First-principles data

first transition state in the aqueous cleavage of the Si-N bond of Si(NH2)-NH at a corner of the cage Si4(NH)6, whose other corners bear H (a cluster model of silicon nitride) by OH⁻, 3 further explicit waters, etchant at 1 mol/L, associative path; at this point: Si-O forms by B3LYP-D4/C-PCM => d(Si–N) for the bond to the leaving group 1.784 Å, unsigned wavenumber of the imaginary mode 142 cm-1, incipient Si–O bond length 2.488 Å, angle of the bond being formed to the leaving-group bond 77 degrees
third transition state in the aqueous cleavage of the Si-N bond of Si(NH2)F2-NHSiH3 (a cluster model of silicon nitride) by acid hydrolysis with H3O⁺, 3 further explicit waters, etchant at 1 mol/L, associative path; at this point: 2 H transfers by B3LYP-D4/C-PCM => d(Si–N) for the bond to the leaving group 1.788 Å, unsigned wavenumber of the imaginary mode 934 cm-1
first transition state in the aqueous cleavage of the Si-N bond of Si(NH2)2(OH)-NHSiH3 (a cluster model of silicon nitride) by acid hydrolysis with H3O⁺, 3 further explicit waters, etchant at 1 mol/L, associative path; at this point: Si-O forms by B3LYP-D4/C-PCM => d(Si–N) for the bond to the leaving group 1.706 Å, unsigned wavenumber of the imaginary mode 96 cm-1, incipient Si–O bond length 2.446 Å, angle of the bond being formed to the leaving-group bond 85 degrees
second TS along the Si-N cleavage path for the reaction of HF with the silicon nitride model cluster Si(NHSiH3)2(NH2)-NHSiH3 (solvent: water), 3 further explicit waters, etchant at 1 mol/L, associative path; at this point: 2 H transfers by B3LYP-D4/C-PCM => d(Si–N) for the bond to the leaving group 1.887 Å, unsigned wavenumber of the imaginary mode 1040 cm-1
third transition state in the aqueous cleavage of the Si-N bond of Si(OSiH3)(NH2)2-NHSiH3 (a cluster model of silicon oxynitride) by OH⁻, 3 further explicit waters, etchant at 1 mol/L, associative path; at this point: Si-N breaks by B3LYP-D4/C-PCM => d(Si–N) for the bond to the leaving group 2.444 Å, unsigned wavenumber of the imaginary mode 130 cm-1
third intermediate in the aqueous cleavage of the Si-N bond of Si(NH2)F2-N(SiH3)2 (a cluster model of silicon nitride) by water, 3 further explicit waters, in pure water, associative path; at this point: adduct by B3LYP-D4/C-PCM => d(Si–N) for the bond to the leaving group 1.805 Å
first intermediate in the aqueous cleavage of the Si-N bond of Si(NH2)2F-NHSiH3 (a cluster model of silicon nitride) by acetic acid, 3 further explicit waters, etchant at 1 mol/L, associative path; at this point: adduct by B3LYP-D4/C-PCM => d(Si–N) for the bond to the leaving group 1.717 Å, length of the new Si-O bond 1.851 Å, angle between the newly bound group and the leaving group at the reaction center 90 degrees
the first transition state in the aqueous cleavage of the Si-N bond of Si(NHSiH3)2(OH)-NHSiH3 (a cluster model of silicon nitride) by H2SO4, 3 further explicit waters, etchant at 1 mol/L, its parts already together, associative path; at this point: Si-O forms by B3LYP-D4/C-PCM => d(Si–N) for the bond to the leaving group 1.708 Å, unsigned wavenumber of the imaginary mode 71 cm-1, incipient Si–O bond length 2.279 Å, angle of the bond being formed to the leaving-group bond 84 degrees
third intermediate in the aqueous cleavage of the Si-N bond of SiF3-N(SiH3)2 (a cluster model of silicon nitride) by water (helped by NH3), 3 further explicit waters, etchant at 1 mol/L, associative path; at this point: adduct by B3LYP-D4/C-PCM => d(Si–N) for the bond to the leaving group 2.008 Å, length of the new Si-O bond 1.628 Å, angle between the newly bound group and the leaving group at the reaction center 88 degrees
transition state of the gas-phase reaction Si(CH3)3(N(CH3)2) + Si(NH2)4 → Si(CH3)3(NH2) + Si(NH2)3(N(CH3)2), singlet path, step 1 of 2; second reactant: a molecular model of an amino group; surface modeled: silicon nitride by ωB97X-D3(BJ) => Si–N bond length (longer bond formed by the reaction) 2.57 Å, silicon–nitrogen Mayer bond order for the longer bond formed during the reaction 0.17
second intermediate in the aqueous cleavage of the Si-N bond of SiF2-NH in the ring SiF2NH(SiH2NH)2 (a cluster model of silicon nitride) by HF2⁻, 3 further explicit waters, etchant at 1 mol/L, associative path; at this point: adduct by B3LYP-D4/C-PCM => d(Si–N) for the bond to the leaving group 1.997 Å, length of the new Si-O bond 1.815 Å, angle between the newly bound group and the leaving group at the reaction center 172 degrees
second transition state in the aqueous cleavage of the Si-N bond of Si(NHSiH3)(NH2)2-NHSiH3 (a cluster model of silicon nitride) by HF with H3O⁺, 3 further explicit waters, etchant at 1 mol/L, its parts already together, associative path; at this point: Si-O forms by B3LYP-D4/C-PCM => d(Si–N) for the bond to the leaving group 1.734 Å, unsigned wavenumber of the imaginary mode 71 cm-1, incipient Si–O bond length 2.609 Å, angle of the bond being formed to the leaving-group bond 178 degrees
the third intermediate in the aqueous cleavage of the Si-N bond of Si(NH2)3-NHSiH3 (a cluster model of silicon nitride) by water (helped by H2PO4⁻), 3 further explicit waters, etchant at 1 mol/L, associative path; at this point: adduct by B3LYP-D4/C-PCM => d(Si–N) for the bond to the leaving group 2.003 Å, length of the new Si-O bond 1.660 Å, angle between the newly bound group and the leaving group at the reaction center 90 degrees
the intermediate in the aqueous cleavage of the Si-N bond of Si(OH)-NH at a corner of the cage Si4(NH)6, whose other corners bear H (a cluster model of silicon nitride) by H3PO4, 3 further explicit waters, etchant at 1 mol/L, associative path; at this point: adduct by B3LYP-D4/C-PCM => d(Si–N) for the bond to the leaving group 2.160 Å
the eighth transition state in the aqueous cleavage of the Si-N bond of Si(NH2)2(OH)-NHSiH3 (a cluster model of silicon nitride) by water (helped by H3PO4), 3 further explicit waters, etchant at 1 mol/L, associative path; at this point: Si-N breaks by B3LYP-D4/C-PCM => d(Si–N) for the bond to the leaving group 2.475 Å, unsigned wavenumber of the imaginary mode 164 cm-1
fifth transition state in the aqueous cleavage of the Si-N bond of Si(NH2)2F-NHSiH3 (a cluster model of silicon nitride) by NH2OH (by its O), 3 further explicit waters, etchant at 1 mol/L, associative path; at this point: Si-O forms by B3LYP-D4/C-PCM => d(Si–N) for the bond to the leaving group 1.726 Å, unsigned wavenumber of the imaginary mode 102 cm-1, incipient Si–O bond length 2.999 Å, angle of the bond being formed to the leaving-group bond 177 degrees
the third transition state in the aqueous cleavage of the Si-N bond of Si(NH2)(OH)2-NHSiH3 (a cluster model of silicon nitride) by HF, 3 further explicit waters, etchant at 1 mol/L, associative path; at this point: 2 H transfers by B3LYP-D4/C-PCM => d(Si–N) for the bond to the leaving group 1.977 Å, unsigned wavenumber of the imaginary mode 798 cm-1
third transition state in the aqueous cleavage of the Si-N bond of Si(NH2)2F-NHSiH3 (a cluster model of silicon nitride) by F⁻ with NH4⁺, 3 further explicit waters, etchant at 1 mol/L, its parts already together, associative path; at this point: Si-N breaks by B3LYP-D4/C-PCM => d(Si–N) for the bond to the leaving group 3.107 Å, unsigned wavenumber of the imaginary mode 51 cm-1
third transition state for H3PO4-assisted hydrolysis of the Si–N bond in the silicon nitride cluster model SiF3-NH2 in aqueous solution, 3 further explicit waters, etchant at 1 mol/L, associative path; at this point: Si-N breaks by B3LYP-D4/C-PCM => d(Si–N) for the bond to the leaving group 2.824 Å, unsigned wavenumber of the imaginary mode 168 cm-1
the gas-phase reaction Si(CH3)3(N(CH3)2) + Si(NH2)(OSiH3)3 → Si(CH3)3(NHSi(OSiH3)3) + HN(CH3)2, second reactant: a molecular model of an amino group on oxide; surface modeled: silicon oxynitride by ωB97X-D3(BJ) => bond length r(Si–N) (reactant 1, reacting bond) 1.74 Å, Mayer bond order of the first reactant's reacting silicon–nitrogen bond 1.07, Hirshfeld charge q_Si in reactant 1 0.41 e, separation between the H and N atoms of the second reactant's reacting bond 1.01 Å, Mayer bond order of the reacting H-N bond in the second reactant 0.93
first intermediate (INT1) in the aqueous reaction of H3PO4 with SiF3-NH2 (silicon nitride cluster model, Si-N scission), 3 further explicit waters, etchant at 1 mol/L, associative path; at this point: adduct by B3LYP-D4/C-PCM => d(Si–N) for the bond to the leaving group 1.719 Å, length of the new Si-O bond 1.702 Å, angle between the newly bound group and the leaving group at the reaction center 121 degrees
first transition state in the aqueous cleavage of the Si-N bond of Si(NH2)(OH)2-NH2 (a cluster model of silicon nitride) by HF with H3O⁺, 3 further explicit waters, etchant at 1 mol/L, its parts already together, associative path; at this point: Si-O forms by B3LYP-D4/C-PCM => d(Si–N) for the bond to the leaving group 1.846 Å, unsigned wavenumber of the imaginary mode 70 cm-1, incipient Si–O bond length 2.718 Å, angle of the bond being formed to the leaving-group bond 168 degrees
the first transition state in the aqueous cleavage of the Si-N bond of Si(OH)3-NH2 (a cluster model of silicon nitride) by water (helped by H2PO4⁻), 3 further explicit waters, etchant at 1 mol/L, associative path; at this point: Si-O forms and 2 H transfers by B3LYP-D4/C-PCM => d(Si–N) for the bond to the leaving group 1.940 Å, unsigned wavenumber of the imaginary mode 589 cm-1, incipient Si–O bond length 1.985 Å, angle of the bond being formed to the leaving-group bond 175 degrees
second transition state (TS2) for breaking the Si-N bond of the Si3N4 model cluster SiF3-NHSiH3 with HF2⁻(aq), 3 further explicit waters, etchant at 1 mol/L, associative path; at this point: H transfer by B3LYP-D4/C-PCM => d(Si–N) for the bond to the leaving group 1.789 Å, unsigned wavenumber of the imaginary mode 471 cm-1